DFT results

1. polar orthorhombic (Pca21) ZrO2 with Al on 3.12% of the cation sites, Ga on 3.12% of the cation sites and compensating vacancies on 1.56% of the O sites, stress-free, one quasi-random Zr30AlGaO63 cell: HSE06 (remark: not checked against measurements) unit-cell parameter a 5.264 Å, unit-cell edge b 5.042 Å, unit-cell edge c 5.072 Å